Relaxed structures from a DFT study of these cases, among others:
- the reaction O(surface) + 2 HBr(g) → 2 Br(surface) + H2O(g) on initially bare rutile SnO2(110), after replacing 0.8 O per nm² by 2 Br each
- the reaction O(surface) + Br2(g) → 2 Br(surface) + 1/2 O2(g) on initially bare rutile SnO2(110), after replacing 0.8 O per nm² by 2 Br each
- the reaction O(surface) + 2 HBr(g) → 2 Br(surface) + H2O(g) on initially bare rutile SnO2(110), after replacing 1.6 O per nm² by 2 Br each
- the reaction O(surface) + Br2(g) → 2 Br(surface) + 1/2 O2(g) on initially bare rutile SnO2(110), after replacing 1.6 O per nm² by 2 Br each
- the reaction O(surface) + 2 HBr(g) → 2 Br(surface) + H2O(g) on initially bare rutile SnO2(110), after replacing 2.3 O per nm² by 2 Br each
- the reaction O(surface) + Br2(g) → 2 Br(surface) + 1/2 O2(g) on initially bare rutile SnO2(110), after replacing 2.3 O per nm² by 2 Br each
- the removal of one surface atom as SnBr4(g) on initially bare rutile SnO2(110), after replacing 2.3 O per nm² by 2 Br each
- the reaction O(surface) + 2 HBr(g) → 2 Br(surface) + H2O(g) on initially bare rutile SnO2(110), after replacing 3.1 O per nm² by 2 Br each

They can include metastable forms and reference structures, such as a clean host or a free molecule. Learned potentials proposed many of the starting structures, and made any amorphous part.

The surface at one coverage (Br18O87Sn48), relaxed in r2SCAN+rVV10 with the first 72 atoms held:
153
Lattice="11.7086 0 0 4.0184 10.9974 0 0 0 32" pbc="T T F"
O 7.163 0.916 2
O 9.784 2.749 2
O 12.405 4.582 2
O 3.318 6.415 2
O 5.939 8.248 2
O 8.56 10.081 2
Sn 5.852 0 3.164
Sn 8.473 1.833 3.164
Sn 11.095 3.666 3.164
Sn 13.716 5.498 3.164
Sn 4.628 7.331 3.164
Sn 7.25 9.164 3.164
O 9.682 0.104 3.285
O 4.644 1.728 3.286
O 12.303 1.937 3.285
O 7.265 3.561 3.286
O 3.216 3.77 3.285
O 9.886 5.394 3.286
O 5.837 5.603 3.285
O 12.507 7.226 3.286
O 8.458 7.436 3.285
O 3.42 9.059 3.286
O 11.079 9.269 3.285
O 6.041 10.892 3.286
Sn 11.706 0 3.57
Sn 2.619 1.833 3.57
Sn 5.24 3.666 3.57
Sn 7.861 5.498 3.57
Sn 10.482 7.331 3.57
Sn 13.104 9.164 3.57
O 7.163 0.916 4.616
O 9.784 2.749 4.616
O 12.405 4.582 4.616
O 3.318 6.415 4.616
O 5.939 8.248 4.616
O 8.56 10.08 4.616
O 11.706 0 5.556
O 2.619 1.833 5.556
O 5.24 3.666 5.556
O 7.861 5.499 5.556
O 10.482 7.332 5.556
O 13.103 9.165 5.556
Sn 7.163 0.916 6.634
Sn 9.784 2.749 6.634
Sn 12.405 4.582 6.634
Sn 3.317 6.415 6.634
Sn 5.939 8.248 6.634
Sn 8.56 10.081 6.634
O 9.226 0.756 6.745
O 5.099 1.077 6.744
O 11.847 2.589 6.745
O 7.72 2.91 6.744
O 2.76 4.421 6.745
O 10.341 4.743 6.744
O 5.381 6.254 6.745
O 12.962 6.576 6.744
O 8.002 8.087 6.745
O 3.875 8.409 6.744
O 10.623 9.92 6.745
O 6.496 10.242 6.744
Sn 1.308 0.916 6.898
Sn 3.929 2.749 6.898
Sn 6.551 4.582 6.898
Sn 9.172 6.415 6.898
Sn 11.793 8.248 6.898
Sn 14.414 10.081 6.898
O 11.706 0 8.166
O 2.619 1.833 8.166
O 5.24 3.666 8.166
O 7.861 5.498 8.166
O 10.482 7.331 8.166
O 13.104 9.164 8.166
O 7.12 0.881 8.73
O 9.832 2.755 8.702
O 3.319 6.343 8.725
O 5.962 8.206 8.693
O 8.627 10.115 8.729
O 12.417 4.517 8.763
Sn 8.456 1.86 9.849
Sn 7.282 9.188 9.933
O 12.543 7.152 10.019
Sn 4.604 7.323 9.961
O 9.652 0.133 10.141
Sn 11.091 3.62 10.091
Sn 13.693 5.472 10.066
O 8.443 7.5 10.124
O 3.507 9.025 10.078
O 6.028 10.799 10.059
Sn 11.701 0.008 10.201
O 4.781 1.7 10.162
O 12.302 1.982 10.215
O 7.303 3.556 10.158
Sn 5.25 3.67 10.224
O 9.86 5.267 10.164
Sn 7.846 5.538 10.214
O 5.768 5.644 10.178
Sn 13.128 9.119 10.231
O 11.065 9.306 10.236
Sn 9.923 10.977 10.19
Sn 2.674 1.76 10.3
O 3.192 3.796 10.298
Sn 10.499 7.297 10.261
O 5.965 8.214 11.252
O 8.447 10.146 11.338
O 7.426 0.984 11.393
O 9.701 2.573 11.356
O 12.252 4.691 11.402
O 3.247 6.53 11.352
O 2.813 1.457 12.244
O 10.556 7.111 12.226
O 13.329 8.983 12.197
O 7.677 5.862 12.26
Sn 8.956 1.213 12.767
Br 11.48 0.144 12.859
Br 5.471 3.572 12.971
Sn 6.62 7.516 12.988
Sn 11.451 5.623 13.101
Sn 14.362 7.582 13.051
Sn 3.746 0.005 13.2
O 5.679 0.231 13.487
O 4.627 7.339 13.605
O 7.243 9.162 13.731
O 13.17 6.236 13.78
Sn 7.767 4.675 13.933
O 8.699 2.811 13.976
Br 12.31 3.277 14.143
O 12.587 10.905 14.142
O 9.79 5.117 14.246
O 6.731 6.326 14.639
Sn 10.822 10.544 14.893
Br 3.011 0.826 15.489
Sn 10.135 3.458 15.543
Br 10.613 8.183 15.545
Sn 4.895 6.789 15.581
Br 14.499 8.49 15.633
Br 3.867 4.637 16.089
O 6.687 0.68 16.468
Br 7.639 4.043 16.493
Br 10.409 1.237 16.61
O 10.901 4.701 16.858
O 5.825 7.685 17.018
Sn 6.353 0.307 18.336
Br 8.704 9.539 18.641
Sn 11.186 4.469 18.759
Sn 5.235 8.032 18.849
Br 1.594 3.264 19.097
Br 3.034 7.019 19.228
Br 5.025 10.449 19.157
Br 5.55 2.417 19.298
Br 12.443 10.493 19.381
Br 11.237 6.753 19.643
Br 9.326 3.292 19.854
Br 6.886 6.881 20.247
